Computed values

HSE06 with spin-orbit coupling where it matters, at 300 K predicts that BaSnS3 [Pnma] has a HSE06 electron DOS mass of 1.45 m_0.
HSE06 with spin-orbit coupling where it matters, at 300 K gives spinel ZnGa2O4 [Fd-3m] a HSE06 electron DOS mass of 0.28 m_0.